| Crystal | Case | Theory | Remark | Result |
|---|---|---|---|---|
| gas-phase ligand-exchange reaction GaF$_3$ + Si$_2$H$_6$ → GaHF$_2$ + SiH$_3$SiH$_2$F | - | PW6B95-D3(BJ)//ωB97X-D3(BJ) | not checked against measurements | activation enthalpy at 298 K (from separated reactants, singlet path) 0.1 kJ/mol |
| aqueous conversion of [Cd(H3SiO4)(H2O)5]⁺ (octahedral, singlet, ligand bound by 1 O, protonated at O ×3) to [Cd(H3SiO4)(H2O)4]⁺ (trigonal bipyramidal, singlet, ligand bound by 1 O, protonated at O ×3) | balanced by liquid water; ligand, in any protonation state: silicate | ωB97M-V/SMD//B3LYP-D4 with no outer waters | not checked against measurements | standard Gibbs energy change at 25 °C 7.6 kJ/mol |
| P-doped 3C-SiC (F-43m, 7.6×10²⁰ cm⁻³, 1.56% of C sites substituted) | periodic array of neutral dopants, at the undoped r2SCAN lattice, no spin-orbit coupling | TASK on r2SCAN geometries | not checked against measurements | shift of the valence band edge on doping (aligned at the host's cores) -0.007 eV; spectral weight kept by the valence band edge 99 %; share of the valence band edge on P 2.2 %; shift of the conduction band edge on doping (aligned at the host's cores) -0.081 eV; spectral weight kept by the conduction band edge 99 %; share of the conduction band edge on P 1.8 % |
| H-covered Si(001)-(2×1) with rebonded SB step edges, apart from the reacting sites | reaction SiH3* + H* → SiH2* + H2(g) (elimination from an adsorbed fragment; the group's H leaves with the other site's H) at two neighbouring rebonded atoms at a step's foot (Si-SiH3 and Si-H), 4.73 nm² cell | HSE06-D3(BJ)//r2SCAN+rVV10 with a CCSD(T) cluster correction | not checked against measurements | reaction energy (to the separated products) 1.33 eV; reaction energy (to the adsorbed products, before desorption) 1.26 eV; desorption energy of the gaseous product 0.07 eV |
| substitutional Ni at the Ir site 3.5 Å below the Si-terminated IrSi(011) surface | axes b < a < c | rev-vdW-DF2 | this method missed its lab check on pure metals | substitution energy (Ni taken from ferromagnetic solid Ni, Ir returned to solid Ir) 0.00 eV |
| Cl⁻ + TiCl(NH$_2$)$_2$⁺ ion-pair channel of gas-phase TiCl$_2$(NH$_2$)$_2$ under electron impact | - | B2GP-PLYP-D3(BJ)//ωB97X-D3(BJ) | not checked against measurements | thermochemical threshold energy at 0 K 7.93 eV |
| amorphous In-Ga-Zn-O (In:Ga:Zn = 3:1:2) | Zn atom (neighbours O at 1.94, 2.04, 2.16 and 2.21 Å; H at 1.66 Å; nearest metal Zn at 2.90 Å; 1.66 Å from the defect) at interstitial H (charge -1; as H on metal; nearest metals Zn at 1.7 Å, In at 2.0 Å, Ga at 2.9 Å, Zn at 2.9 Å and Zn at 3.2 Å) | r2SCAN ΔSCF | not checked against measurements; a learned potential made the glass; usually not the lowest form at this charge; without the cell's charged background, about 0.2 eV higher per unit of positive charge | core-level Zn 2p binding-energy shift (relative to its element's mean in the defect-free film) 0.25 eV |
| gaseous GeH2(tBu)⁻ | singlet, anion of: (tert-butyl)dihydridogermanium | ωB97X-D3(BJ) | - | Hirshfeld charge on the Ge atom -0.28 e; Hirshfeld charge on each lone H on the central Ge -0.16 e; Hirshfeld charge on the tert-butyl ligand -0.40 e |
| fluorinated monoclinic ZrO2(-111), with 18.0 F per nm² | reaction Zr* + 4 F* + 2 pyridine(g) → Zr vacancy + ZrF4(py)2(g) (py = pyridine) at a top Zr atom (originally bonded to already come out onto the surface, 6.4 Å from its site, and has 6 F), in a rebuilt form of the surface, 1.33 nm² cell | RPBE//r2SCAN+rVV10 | not checked against measurements; the surface has many rebuilt forms, and lower ones may exist; the surface is metastable, as it has a lower form | overall reaction energy per atom removed -0.18 eV |
| C2 adsorbed on Ru/Si-terminated CsCl-type RuSi(110) | - | optB88-vdW//rev-vdW-DF2 | the same calculation in rev-vdW-DF2 missed its lab check | formation energy (against CH4(g) and H2(g)) 4.23 eV |
| pristine molybdenum (110) substrate | Cl atom (bonded to 3 Mo of the surface) of reacted SiMe3Cl (split into C3H9Si (on Mo) and Cl (on Mo)), coverage 0.89 per nm² | PBEsol ΔSCF on r2SCAN+rVV10 geometries | its lab check passed, but had no case like this; other products may be lower | core-level Cl 2p3/2 binding energy (from the Fermi level, calibrated to one measured line) 199.49 eV |
| isolated Cu adatom on Cu(111) with 0.25 ML of Ru substituted into the surface layer | - | DFT (PBEsol) | not checked against measurements; the added element's arrangement is assumed | hopping diffusion barrier in the easiest direction 0.138 eV |
| MoOCl$_4$* → MoCl$_4$* + O* on Mo-precovered, Si-terminated tetragonal MoSi$_2$(112) (19.4 Mo/nm²) | 1.24 nm² cell | harmonic transition-state theory on rev-vdW-DF2 | this method missed its lab check on clean surfaces' barriers; the barrier may be far too high, as the path may not begin at the reactant's lowest pose; the surface itself rearranges; the layer rearranges into a lower form than its reference; only an estimate, as no saddle converged; may be too fast, as any rise to the separated fragments isn't counted | log10 of the reaction probability per collision from the gas (300 °C) 0.0 |
| Mo monomer on Ru(0001) with a quarter of the first-layer atoms replaced by Al | - | r2SCAN+rVV10 | this method missed its lab check on metal adatoms; the slab's magnetism may be an artefact; the added element's arrangement is assumed | adsorption energy from the free atom (negative if bound) -4.998 eV |
| SiH$_3$N(CH$_3$)$_2$_ad on the mixed Ni–Si termination of NiSi(111) already covered by Si adatoms at an areal density of 2.6 nm⁻² | 1.16 nm² cell | rev-vdW-DF2 | - | net Bader charge on the adsorbate -0.03 e; work function change on adsorption -1.21 eV; highest harmonic wavenumber of the adsorbate 3022 cm-1 |
| amorphous In-Zn mixed oxide with a molar In-to-Zn ratio of 1:3 | mean spectrum of 8 random O atoms, defect-free, quenched sample 3, 1 eV broadening, energy scale calibrated to ZnO's measured peak | r2SCAN with a full core hole | such values missed their lab check; a learned potential made the glass | onset of the O K-edge absorption (where the cross-section reaches 0.25 Mb) 531.87 eV; centroid of the O K-edge absorption (over 528 to 548 eV) 538.48 eV; peak energy of the O K-edge absorption (the only peak) 534.8 eV |